{"formula": "splitting of surface-bound CH3CH2OH into surface-bound CH3CH2O and H on the rhodium (111) surface already carrying 1.9 ethylcyclopentadienyl ligands per square nanometer", "case": "1.57 nm² cell", "xc": "r²SCAN+rVV10//rev-vdW-DF2", "remark": "not checked against measurements; the slab's lower magnetic state isn't used", "reaction energy with each species adsorbed separately [eV]": -0.30}
{"formula": "hydroxylated (101) surface of α-cristobalite SiO2, 4.9 OH nm⁻², all single silanols", "case": "reaction O-Ta(NMe2)4* + O → O-Ta(NMe2)3(NMeCH2)* + OH (hydrogen abstraction by a radical; following O-H* + Ta(NMe2)5 → O-Ta(NMe2)4* + HNMe2; the grafted Ta is bonded to one O of the surface), 1.63 nm² cell", "xc": "rev-vdW-DF2//r²SCAN+rVV10", "remark": "not checked against measurements", "reaction energy from separated reactants to separated products, best site found [eV]": -0.83}
{"formula": "monoclinic HfO2(001) hydroxylated to 7.6 bridging OH/nm²", "case": "reaction O-H* + O-Zr(NMe2)3* → (O)2Zr(NMe2)2* + HNMe2 (later ligand exchange; following O-H* + Zr(NMe2)4 → O-Zr(NMe2)3* + HNMe2; the grafted Zr is bonded to two O and one OH of the surface), 1.06 nm² cell", "xc": "r²SCAN+rVV10", "remark": "not checked against measurements", "reaction energy to the separated products [eV]": 0.53, "reaction energy to the bound products, pre-desorption [eV]": -0.73, "desorption energy of the gas-phase product [eV]": 1.26}
{"formula": "Si0.5Ge0.5(100)-(2×1), with one F on each dimer atom", "case": "etch step F(g) → F (on its neighbour Si), with none of the surface's bonds parted, though Ge-Si is stretched to 3.0 Å (the first reaction of F• near the Ge-Si back bond of (*Si)2(*SiF)GeF), near the site: one Si atom starts bonded to Si at 2.35, Ge at 2.39, Ge at 2.40, Ge at 2.40 Å, 1.22 nm² cell", "xc": "r²SCAN+rVV10", "remark": "not checked against measurements; its electronic state is in doubt; one random arrangement of the alloy", "energy of the product relative to the separated reactants [eV]": -3.61}
{"formula": "Si(100)-(2×1), with one Br on each dimer atom", "case": "etch step (*Si)SiBr3 + Cl2(g) → *SiCl + SiBr3Cl(g) (Cl2 breaking the last Si-Si back bond; once the site has reacted with 2 Br2), 1.18 nm² cell", "xc": "HSE06-D3(BJ)//r²SCAN+rVV10", "remark": "not checked against measurements; includes the strain of a crowded layer; may include the relief of strain in an etched pit", "ΔE (separated reactants → separated products) [eV]": -4.80}
{"formula": "hydrogen-terminated germanium (111) with one Ge-H bond per top-layer atom", "case": "etch step (*Ge)Ge(OH)3 + H2O(g) → *GeH + Ge(OH)4(g) (H2O breaking the last Ge-Ge back bond; once the site has reacted with 2 H2O), 1.25 nm² cell", "xc": "rev-vdW-DF2//r²SCAN+rVV10", "remark": "not checked against measurements; may include the relief of strain in an etched pit", "ΔE (separated reactants → separated products) [eV]": 0.13, "reaction energy before product desorption (relative to isolated reactants) [eV]": -0.25, "desorption energy of the gas-phase product [eV]": 0.38}
{"formula": "the reaction CH2OH* → CH2* + OH* on Al/Cu-terminated η2-CuAl(001) (axes b < c < a)", "xc": "optB88-vdW//rev-vdW-DF2", "remark": "not checked against measurements", "reaction energy with each species adsorbed separately [eV]": -1.24}
{"formula": "the reaction CH3CH2OH* → CH2CH2OH* + H* on Ru(0001) precovered with 1.3 dmpd per nm²", "case": "1.59 nm² cell, dmpd: 2,4-dimethylpentadienyl", "xc": "optB88-vdW//rev-vdW-DF2", "remark": "not checked against measurements", "reaction energy with each species adsorbed separately [eV]": -0.12}
{"formula": "cyclo[CH(SiCl2)CHCHCHCH](ads) → C5H5(ads) + SiCl2(ads) over Si-terminated Mo5Si3 (110)", "xc": "r²SCAN+rVV10//rev-vdW-DF2", "remark": "not checked against measurements", "reaction energy with each species adsorbed separately [eV]": 0.37}
{"formula": "elementary step Mo(CH2CHCHCH2)3* + O* → Mo(CH2CHCHCH2)2(CH2CHCCH2)* + OH* on Mo(110)", "xc": "RPBE//rev-vdW-DF2", "remark": "this method puts whole depositions too far uphill", "reaction energy with each species adsorbed separately [eV]": 1.07}
{"formula": "hydrogen transfer from cyclo[CH2CH2CH2CH2CH2]* to the Sc/Si-terminated ScSi(010) surface (forming cyclo[CH2CH2CH2CH2CH]* + H*, axes c < a < b)", "xc": "rev-vdW-DF2", "remark": "not checked against measurements", "reaction energy with each species adsorbed separately [eV]": -0.09}
{"formula": "surface reaction HCHO(ads) → CH2(ads) + O(ads) on Cp-covered Ir(111) (1.9 Cp nm⁻²)", "case": "1.61 nm² cell", "xc": "RPBE//rev-vdW-DF2", "remark": "not checked against measurements; an adsorbed state may be short-lived; the layer has a lower arrangement that the search missed", "reaction energy with each species adsorbed separately [eV]": -0.03}
{"formula": "amorphous GeO2", "case": "reaction Ge-O + CH3OH → Ge-OCH3 + H-O of one molecule with one Ge-O bond, at one 1.76 Å bond picked as typical, with the attacked Ge bonded to 4 O, and the leaving O to 2 Ge at an angle of 116° to the bond", "xc": "r²SCAN+rVV10", "remark": "this method missed its lab check on reaction energies; a learned potential made the glass", "energy of the product minus that of the free molecule plus the empty glass [eV]": 0.17}
{"formula": "otherwise bare β2(2×4)-reconstructed GaAs(001) surface", "case": "reaction PH2* + H* → PH* + H2(g) (elimination from an adsorbed fragment; the group's H leaves with the other site's H) at a threefold atom at the trench's edge and the dimer atom that it bears (Ga-PH2 and As-H), 2.55 nm² cell", "xc": "r²SCAN+rVV10", "remark": "not checked against measurements", "best-site reaction energy, products separated [eV]": 0.84}
{"formula": "clean GaP(001)-(2×4) mixed-dimer reconstruction", "case": "reaction Si2H6(g) → SiH3* + SiH3* (dissociative adsorption; SiH3 goes to the Ga atom and SiH3 to the P atom) at the two atoms of one dimer (bare Ga and bare P), 2.36 nm² cell", "xc": "rev-vdW-DF2//r²SCAN+rVV10", "remark": "not checked against measurements; the path's product lies well above the lowest", "E(product) − E(separated reactants) [eV]": 0.06}
{"formula": "the reaction NH2N* → NHN* + H* on Pt(111)", "xc": "RPBE//rev-vdW-DF2", "remark": "not checked against measurements", "reaction energy with each species adsorbed separately [eV]": 0.03}